First-principles data

DFT-PBEsol run on MgSc2Se (magnesium scandium selenide) (R-3m, No. 166), (11-20) surface plane, 3.6 Å film finished: work function = 3.5 eV
OFR2 run on YZrB4 (yttrium zirconium boride) (P6/mmm, No. 191), neutral B-site vacancy, 24-atom cell, from the pure elements (remark: doubtful: it includes the strain energy of another functional's geometry) finished: ΔEf = 3.4 eV
AM05 run on GaAl5N6 (gallium aluminum nitride) (P3m1, No. 156), neutral N-site vacancy (site 6 of 6), 48-atom cell, from the pure elements (remark: doubtful: it includes the strain energy of another functional's geometry) finished: ΔEf = 5.9 eV
r2SCAN+D3(BJ)-ATM run on Ga3InTe2Se2 (R3m, No. 160), neutral Se-site vacancy (site 1 of 2), 32-atom cell, from the pure elements finished: ΔEf = 2.8 eV
DFT-r2SCAN run on V2Fe3Si (vanadium iron silicide) (P63/mmc, No. 194) finished: near-Fermi-level density of states (DOS, window half-width ≈ 0.4 eV) = 0.730 states/eV per atom, spin polarization near the Fermi level = 37.29 %, max. atomic spin moment ms = 2.038 Bohr magnetons
DFT-HSE06 run on NiB2O4 (C2/c, No. 15), Br at the O position (site 1 of 2), 12.5% Br (remark: not the ground state) finished: theoretical widest DOS gap near the Fermi level EF = 2.958 eV, theoretical gap between the highest occupied and lowest unoccupied levels = 2.958 eV, cell spin magnetic moment = 3 Bohr magnetons, max. atomic spin moment ms = 1.436 Bohr magnetons
HSEsol run on intermetallic Ca3Pt4Ga4 (I-42m, No. 121) finished: near-Fermi-level density of states (DOS, window half-width ≈ 0.4 eV) = 0.265 states/eV per atom
HISS run on LiZnCl3 (lithium zinc chloride), ultrathin sheet finished: ionisation energy = 9.4 eV
r2SCAN+SOC run on kotulskite (PdTe), Ir at the Pd position, 1 in 16 finished: substitution energy E_sub = 0.7 eV
DFT-HSE06 run on intermetallic ScAgZn4 (P63mc, No. 186) finished: heat of formation = -0.2 eV per atom
DFT-r2SCAN run on Ca3NiIn3Ge2 (calcium nickel indium germanide) (P-62m, No. 189) finished: near-Fermi-level density of states (DOS, window half-width ≈ 0.2 eV) = 0.261 states/eV per atom
HSEsol run on ScAgAs2 (P4/nmm) finished: theoretical energy band gap = 0.0 eV
r2SCAN+SOC run on In2CrAlO6 (indium chromium aluminum oxide) (R3, No. 146) finished: max. atomic spin moment ms = 2.841 Bohr magnetons, max. abs. orbital moment on a single atom = 0.025 Bohr magnetons
DFT-r2SCAN run on Be12Nb (I4/mmm), neutral Be vacancy (12-fold site), 52-atom cell, Nb-rich finished: ΔEf = 1.6 eV
DFT-HSE06 run on tetragonal TiZn2O4, vanadium at the Ti position, 1 in 4 finished: theoretical gap between the highest occupied and lowest unoccupied levels = 3.000 eV, cell spin magnetic moment = 1 Bohr magnetons, max. atomic spin moment ms = 0.854 Bohr magnetons
rVV10 run on SeS2 (P1, No. 1) finished: length of lattice vector a = 4.391 Å, lattice parameter b = 6.306 Å, unit cell dimension c = 6.336 Å